DFT results

Ru grain boundary on (11-24) with its tightly packed Ru atom replaced by C by PET-MAD (a learned potential) → segregation energy per defect -0.577 eV, excess volume 0.362 Å
a-Ti0.33Si0.67/Si interface model 3 with B_Si in plane 3 (site 2, 4 Si in the first shell) by HSE06 + spin-orbit coupling → segregation energy from the bulk -0.534 eV, shift of the electron barrier 0.803 eV
oxygen adlayer on a Hf(0001) slab strained by +3% by r2SCAN (our DFT code, four layers) → O adsorption energy at 1/4 ML -6.48 eV, O adsorption energy from 1/4 to 1/2 ML -6.32 eV, O adsorption energy from 1/2 to 1 ML -5.55 eV, change in work function at 1/4 ML -0.35 eV
a (11-23) grain boundary in Ru with O in hole 1 by PET-MAD (a learned potential, grain ang: 16, relaxed ang: 12) → segregation energy per defect -1.74 eV, boundary energy 0.6 J/m², excess volume 0.421 Å
O/Tc(1 ML)/Nb(110) by PET-MAD (a learned potential) → O adsorption energy at 1/4 ML -4.87 eV, O adsorption energy from 1/4 to 1/2 ML -4.02 eV, O adsorption energy from 1/2 to 1 ML -3.46 eV, upright O vibration at 1/4 ML 267 cm⁻¹
oxygen adlayer formed by exposing Re(0001) to 30 langmuirs of O2 at 400 K by PET-MAD (a learned potential) → adsorption energy of the last O atoms -3.50 eV, mean O adsorption energy -4.44 eV
C diffusing along the O-Si(IV)-O linkage in vitreous SiO2 (model A, around site 79, Si-O-Si bridging angles 137° and 138°) by HSE06 (CP2K, on a learned potential's structure) → energy change in the hop -0.290 eV, migration barrier 1.97 eV
O/Pt(1 ML)/Au(111) by r2SCAN (our DFT code, four layers) → O adsorption energy at 1/4 ML -1.69 eV, O adsorption energy from 1/4 to 1/2 ML -1.07 eV, O adsorption energy from 1/2 to 1 ML 0.342 eV, change in work function at 1/4 ML -0.14 eV
Mo Σ11(332) grain boundary with B at interstitial sites 1 and 2 by PET-MAD (a learned potential) → segregation energy per defect -1.96 eV, boundary energy -0.906 J/m², excess volume 0.691 Å
cobalt Σ5(310) boundary with an interstitial silicon impurity at site #1 by r2SCAN (our DFT code) → segregation energy per defect -0.535 eV, boundary energy 0.999 J/m²
a-Ti0.50Ge0.50/Ge interface model 1 with P_Ge in plane 2 (site 2, 4 Ge in the first shell) by PET-MAD (a learned potential, unrelaxed) → segregation energy from the bulk -0.181 eV
oxygen jump along the Si²⁺–O–Si⁴⁺ bridge (across 22, Si–O–Si angle of 151°) with the bridging oxygen replaced by NH at the +1.5% strained SiO2/Si(001) interface (model B) by r2SCAN (VASP, on a learned potential's structure) → formation energy relative to the atom in crystalline Si 2.44 eV, migration barrier 1.59 eV